Compound & Space group & System & Theory & Remark & Result \\
\hline
uncovered (110) face of tungsten & - & gain peak (mostly the C-H stretch of CH bonded to two C and Ru) in the infrared difference spectrum (after less before, reacting groups only, field normal to the surface, 20 cm-1 line width) of the step RuCp2 → Ru(C5H5)* + C5H5*, 1.1 nm² supercell & r²SCAN+rVV10 & such values missed their lab check in r2SCAN+rVV10; the product may have lower forms & harmonic normal-mode frequency 3237 1/cm \\
4H-carborundum & - & beryllium atom occupying a carbon lattice site, 4H phase, carbon k position, net charge -2 on the defect & HSE06 (partly with r²SCAN force constants) + T-matrix & not checked against measurements; the defect's scattering is probably a little low; a charged defect's resonance can depend on the cell's size; the change in the bonds probably reaches beyond the atoms calculated & lowest resonance frequency in phonon scattering from the phase shifts, including broad resonances 8.4 THz \\
β-Si$_{3}$N$_{4}$(0001) with NH$_{2}$ and NH coverages of 6.0 and 6.0 nm⁻² & - & band of the N-H stretch of weakly hydrogen-bonded NH bonded to two Si (2 modes per cell) at the reacting site before the step N-H* + B2H6 → N-B2H5* + H2, 1.5 nm² supercell & PBEsol & not checked against measurements; rough, from few k-points & in-plane infrared intensity I$_{x}$ + I$_{y}$ per cell 850 km/mol \\
La$_{2}$Si$_{2}$O$_{7}$ with an amorphous structure & - & one Ne atom & transition-state theory on r²SCAN on r²SCAN+rVV10 geometries & not checked against measurements; a learned potential made the glass; uncertain by an order of magnitude or more; a real film may be far more permeable; in some cells the energy may include a settling of the glass, or the top is approximate, as no saddle converged, or the gas only turns or shifts at the saddle & base-10 logarithm of the dilute-gas permeability P in mol/(m s Pa) at 25 °C, median across 5 cells -39.5; base-10 logarithm of the dilute-gas permeability P in mol/(m s Pa) at 200 °C, median across 5 cells -30.0; base-10 logarithm of the dilute-gas permeability P in mol/(m s Pa) at 400 °C, median across 5 cells -25.1; base-10 logarithm of the dilute-gas permeability P in mol/(m s Pa) at 900 °C, median across 5 cells -20.3 \\
AlN(0001), with NH2 on three in four of the top Al atoms and NH3 on the rest & - & surface N atom (bonded to 2 H, and to C of the adsorbate; accepting an H bond from N, donating an H bond to N; 1.8 Å above the adsorbate-free surface's top heavy atom) beside reacted CO2 (turned into CH2NO2 (with NH2 from the slab, on Al)), coverage 1.00 per nm² & r²SCAN ΔSCF on r²SCAN+rVV10 geometries & its lab check passed, but had no case like this; the slab has an unscreened polarization field; other products may be lower & N 1s final-state shift vs. the substrate line 1.32 eV \\
gaseous ZnF(NH2) & - & name: amidofluorozinc & G0W0@ωB97X-D3(BJ)//ωB97X-D3(BJ) & not checked against measurements & IE of occupied level 8, numbered from the top with degenerate levels merged 26.5 eV; IE of occupied level 9, numbered from the top with degenerate levels merged 34.7 eV \\
Zn_Hf near the a-HfO$_{2}$/a-InGaZn$_{4}$O$_{7}$ interface & - & within a-HfO$_{2}$, 1.1 Å beyond interface 2, first shell of 6 O & HSE06 & one site in one model; involves a charge at which the stack's own anions bond to each other; not converged with the cell's size; this method missed its lab check & (0/-2) charge transition level above the VBM of amorphous InGaZn$_{4}$O$_{7}$ 1.36 eV; energy from the 0/-2 transition level up to the amorphous InGaZn$_{4}$O$_{7}$ CBM 1.11 eV; (0/-2) charge transition level above the VBM of amorphous HfO$_{2}$ 1.35 eV; energy from the 0/-2 transition level up to the amorphous HfO$_{2}$ CBM 4.20 eV \\
InGaZnO$_{4}$ in a low-density amorphous state at 5.53 g/cm³ & - & O atom (neighbours Ga at 1.90 Å (which has 4 O), Zn at 1.96 Å (5 O), In at 2.07 Å (4 O); 2.66 Å from the defect) at an O vacancy (charge 0; the missing O was bonded to 4 In; nearest metals In at 2.0 Å, In at 2.1 Å, In at 2.5 Å, In at 2.5 Å and Ga at 3.5 Å), broadening of 1 eV, energy axis shifted so the ZnO peak matches experiment & LAK with a full core hole on r²SCAN geometries & not checked against measurements; a learned potential made the glass & cross section at the 1st of 3 maxima in the O K-edge NEXAFS spectrum 1.17 Mb; maximum cross-section σ$_{max}$ of O K-edge absorption peak 2 of 3 0.84 Mb; O K-edge absorption cross section at the 3rd of 3 peaks 0.38 Mb \\
wurtzite GaN & P63mc & Fe on Ga's site next to a vacancy of N, net spin 5 μB at charge +1 and 4 μB at charge 0 & HISS & from an extrapolated curve; such barriers missed their lab check, and real ones can be far lower & classical electron capture barrier at charge +1 from the configuration coordinate diagram 1.74 eV \\
entrance-channel complex of the gas-phase SiBr(CH$_{3}$)$_{3}$ + Al(CH$_{3}$)$_{3}$ → Si(CH$_{3}$)$_{4}$ + Al(CH$_{3}$)$_{2}$Br exchange reaction & - & spin multiplicity 1 & ωB97X-D3(BJ) & - & d(Al–Br) for the bond formed by the reaction 2.70 Å; Mayer bond order of the Al–Br bond formed in the reaction 0.30 \\
TaN(001)/a-HfO$_{2}$/TaN(001) (+4.8 O/nm²) & - & N atom (bonded to 4 Ta at 2.02 to 2.15 Å; 2.7 Å from the defect's centre; 0.4 Å into the electrode from the electrode's outer plane) at interstitial N (1.6 Å into the amorphous HfO2 from the electrode's outer plane) in a stack & LAK ΔSCF on r²SCAN geometries & atoms' shifts narrowly missed their lab check; one small model of the interface; the stack has a lower, rebuilt form; includes a wider rearrangement of the stack & N 1s core-electron binding energy (CEBE) from the Fermi level, with one-line calibration to experiment 396.38 eV; ΔBE of N 1s (reference: mean line inside the electrode, defect absent) -1.59 eV \\
clean Nb(110) single-crystal surface & - & ordered monolayer of the amine C4H11N (R-NH2 → RNH2*, R = butyl), 5.21 × 10¹⁴ molecules/cm², 2 per cell & optB88-vdW on rev-vdW-DF2 geometries & this kind of calculation missed its lab check; such changes were mostly too negative; noisy by about 0.05 eV & work-function modification Δϕ due to the coating -2.79 eV \\
Ru(0001), with a quarter layer of O in hcp hollows (2×2) & - & band of the antisymmetric Ru-O stretch of O bonded to Al and three Ru (one mode per cell) at the reacting site after the step AlMe3 → AlMe2* + Me*, 1.0 nm² supercell & rev-vdW-DF2 & not checked against measurements; the product may have lower forms & per-cell infrared absorption intensity for light polarized normal to the surface 0.1 km/mol \\
gas-phase silylation Ni(Me-amd)2 + Si2H6 → Ni(Me-amd)(SiH3) + SiH3N(C(CH3)(NCH3))(CH3) & - & Me-amd: N,N'-dimethylacetamidinate & ωB97M-V//ωB97X-D3(BJ) & not checked against measurements; spin-contaminated; a far lower saddle may exist & enthalpy of the singlet transition state for step 2 of 2 relative to the separated reactants at 298 K 22.8 kJ mol⁻¹ \\
bare Ir(111) & - & band of the symmetric C-H stretch of CH3 bonded to C (one mode per cell) at the reacting site after the step Ru(EtCp)2 → C14H17Ru* + H* (Ru(EtCp)2 dissociates at a C-H bond of an ethyl's CH3), 1.0 nm² cell & rev-vdW-DF2 & the product may have lower forms & mean bond distance of the stretching bonds 1.104 Å \\
Cu (copper) & Fm-3m & self-supporting film (orientation (110), thickness 1.14 nm), slab of 9 atomic layers, ordered Cl adlayer (5.5 atoms/nm²) on the top surface, 300 K, transport along [1-10], projected onto atomic spheres & r²SCAN & - & proportion of the total ballistic conductance G$_{bal}$ in atomic plane 6, counting from the top 11.5 %; proportion of the total ballistic conductance G$_{bal}$ in atomic plane 7, counting from the top 11.1 %; proportion of the total ballistic conductance G$_{bal}$ in atomic plane 8, counting from the top 11.6 %; proportion of the total ballistic conductance G$_{bal}$ in atomic plane 9, counting from the top 10.7 % \\
NbN (niobium mononitride) & P-6m2 & migration of the nickel interstitial & r²SCAN & - & q$_{Bader}$(Ni) at the transition state -0.09 e; Ni magnetic moment at the saddle point 0 μ_B; transition-state relaxation volume 17.2 Å^3; shortest Ni-N interatomic distance at the saddle point 1.64 Å; shortest Ni-Nb interatomic distance at the saddle point 2.09 Å \\
amorphous In-Zn-O with In:Zn = 1:3 & - & In atom (bonded to 5 O; 2.78 Å from the defect) at interstitial H (charge -1; as a hydroxyl; nearest metals Zn at 2.3 Å, Zn at 2.4 Å, Zn at 2.5 Å, Zn at 2.5 Å and Zn at 2.5 Å) & HSE06 on r²SCAN geometries & such values missed their lab check, which had only other elements; a learned potential made the glass; it may ionize in a larger cell; metals trap two of the electrons, and in HSE06 such forms are almost never as stable as charge +1 & ¹¹⁵In NMR quadrupolar coupling parameter C_Q 373 MHz \\
single WSe$_{2}$ sheet & - & one impact of a neutral 35 eV Ar atom, 0° incidence, aimed 0.1 Å from the midpoint of the widest opening between the uppermost atoms, line of flight 1.81 Å from a top-layer Se atom and 1.94 Å from a second top-layer Se atom, T$_{slab}$ = 0 K & PBEsol molecular dynamics & not checked against measurements; one trajectory, not a mean & maximum energy imparted to any substrate atom 2.66 eV \\
amorphous In-Ga-Zn oxide (In:Ga:Zn = 3:2:1) & - & In atom (bonded to 6 O at 2.10 to 2.41 Å), defect-free, quenched sample 3 & LAK on r²SCAN geometries & such values missed their lab check, which had only other elements; a learned potential made the glass & ¹¹⁵In NMR quadrupolar coupling parameter C_Q -133 MHz \\
wurtzite zinc(II) oxide & P6$_{3}$mc & pair made of a sodium atom occupying a zinc lattice site and a lithium interstitial, charge 0, Cs symmetry, local vibrational mode: the 2nd highest of 2 & PBEsol at r²SCAN's lattice & its lab check passed, but had no case like this; the structure may be metastable in r2SCAN; may lie within the host's longitudinal optical band & mode frequency (harmonic) 581 1/cm \\
gaseous IrF2 & - & name: iridium difluoride & binary-encounter-Bethe (BEB) theory on G0W0 levels//ωB97X-D3(BJ) & not checked against measurements & maximum total ionisation cross section by electron impact 8.43 Å²; electron impact energy at maximum σ$_{ion}$ 92 eV \\
gas-phase ligand exchange Ti(N(CH3)2)4 + Al(CH3)2Cl → Ti(N(CH3)2)3Cl + Al(N(CH3)2)(CH3)2 & - & - & PW6B95-D3(BJ)//ωB97X-D3(BJ) & not checked against measurements & 298 K reaction enthalpy -35.6 kJ mol⁻¹ \\
SiO$_{2}$ α-cristobalite (101) surface with 4.9 Si–H/nm² & - & recoil ejection of Si from the surface, Si bonded to 4 O atoms of the slab and 2.36 Å lower than the highest atom, initial velocity along the outward normal, 1.63 nm² supercell, T = 0 K & r²SCAN molecular dynamics & not checked against measurements; it passes close to another atom; from the kinematics of one elastic head-on hit from behind, so not a sputtering threshold & minimum incident He ion energy to reach the recoil threshold 67.8 eV; minimum incident Ne ion energy to reach the recoil threshold 30.4 eV; minimum incident Ar ion energy to reach the recoil threshold 30.5 eV; minimum incident Kr ion energy to reach the recoil threshold 39.4 eV; minimum incident Xe ion energy to reach the recoil threshold 51.0 eV; critical electron-beam energy for recoil ejection 294 keV \\
OH-terminated bixbyite In$_{2}$O$_{3}$(111) with a bridging OH density of 3.4 nm⁻² & - & Ga atom (in C2H6Ga; bonded to 2 C, and to 2 O of the surface) of the adsorbed product of the step O-H* + GaMe3 → O-GaMe2* + CH4, 0.56 nm⁻² coverage & r²SCAN on r²SCAN+rVV10 geometries & the product may have lower forms & ground-state partial charge on Ga from Bader analysis 1.49 e; Bader charge of Ga with the core hole (hole charge included) 1.80 e; ΔN$_{Bader}$ of the adsorbate (core-hole state minus ground state, overestimates charge transfer) 0.27 \\
amorphous Ga-Zn-O with Ga:Zn = 5:1 & - & O atom (bonded to 2 Ga and 1 Zn; 2.87 Å from the defect) at interstitial H (charge -1; as H on metal; nearest metals Ga at 1.6 Å, Ga at 2.7 Å, Ga at 3.2 Å, Ga at 3.2 Å and Zn at 3.4 Å) & r²SCAN & not checked against measurements; a learned potential made the glass; usually not the lowest form at this charge; includes a lasting rearrangement of the glass; without the cell's charged background, about 0.2 eV higher per unit of positive charge; with the core hole its sign may differ & initial-state chemical shift of the O 1s binding energy from its mean in the defect-free film -0.23 eV; initial-state O 1s core-level binding energy shift relative to the same atom in the defect-free structure -0.14 eV \\
OsSi (osmium monosilicide) & Pm-3m & self-supporting film (orientation (110), thickness 2.91 nm), 14-monolayer film, J ∥ [1-10], 300 K & RPBE on rescaled r²SCAN geometries & not checked against measurements & Sharvin conductance per width G$_{Sh}$/W at a Fermi-level offset of -0.2 eV 19.6 G₀/nm; Sharvin conductance per width G$_{Sh}$/W at a Fermi-level offset of -0.1 eV 17.7 G₀/nm; Sharvin conductance per width G$_{Sh}$/W at a Fermi-level offset of +0.1 eV 14.8 G₀/nm; Sharvin conductance per width G$_{Sh}$/W at a Fermi-level offset of +0.2 eV 14.8 G₀/nm \\
uncovered (110) face of molybdenum & - & band of the rock of CH3 bonded to N (2 modes per cell) at the reacting site after the step NMe2* → NMe* + CH3* (earlier: NMe2 is adsorbed alone), 1.1 nm² supercell & PBEsol & not checked against measurements; the product may have lower forms & per-cell infrared absorption intensity for light polarized normal to the surface 0.0 km/mol \\
hydroxyl-covered monoclinic ZrO$_{2}$(-111) with a bridging OH density of 4.5 × 10¹⁴ cm⁻² & - & surface Zr atom (bonded to 6 O and H, and to C of the adsorbate; 1.3 Å below the adsorbate-free surface's top heavy atom) beside intact adsorbed ZnEt2, 0.75 nm⁻² coverage & HSE06 ΔSCF on r²SCAN+rVV10 geometries & its lab check passed, but had no case like this; a bond of the surface opens; less sure for a transition metal in a compound & ΔBE(Zr 3d5/2) vs. the substrate peak 0.21 eV \\
non-crystalline In–Ga–Zn oxide with [In]:[Ga]:[Zn] = 10:1:1 & - & O atom (bonded to 3 In and 1 Zn; 3.61 Å from the defect) at interstitial H (charge -1; as a hydroxyl; nearest metals In at 2.6 Å, In at 2.6 Å, In at 2.8 Å, In at 2.9 Å and Zn at 2.9 Å) & r²SCAN & not checked against measurements; a learned potential made the glass; metals trap two of the electrons, and in HSE06 such forms are almost never as stable as charge +1; includes a lasting rearrangement of the glass; without the cell's charged background, about 0.2 eV higher per unit of positive charge; with the core hole its sign may differ & initial-state chemical shift of the O 1s binding energy from its mean in the defect-free film 0.59 eV; initial-state O 1s core-level binding energy shift relative to the same atom in the defect-free structure 0.20 eV \\
HfZrO$_{4}$ (hafnium zirconate) & Pc & pair made of a tantalum atom occupying a hafnium lattice site and a hydrogen interstitial, total magnetic moment 1 μB for q = +1 and 0 μB for q = 0, metastable configuration at q = +1 & DD-r²SCAN & one charge is never the lowest (negative U); a lower electronic state was found; one vibration describes it poorly; the host also self-traps holes; such barriers missed their lab check, and real ones can be far lower & classical thermal barrier for hole capture from the 1D configuration-coordinate model, starting charge state 0 0.33 eV; Marcus barrier for hole capture in charge state 0 0.03 eV \\
amorphous In-Zn-O with In:Zn = 5:1 & - & O atom (bonded to 2 In and 1 Zn; 3.48 Å from the defect) at interstitial H (charge -1; as H on metal; nearest metals In at 1.8 Å, In at 2.3 Å, In at 2.5 Å, In at 3.1 Å and In at 3.1 Å) & HSE06 on r²SCAN geometries & such values missed their lab check; a learned potential made the glass; usually not the lowest form at this charge; includes a lasting rearrangement of the glass & ¹⁷O quadrupolar coupling constant C_Q 4.63 MHz \\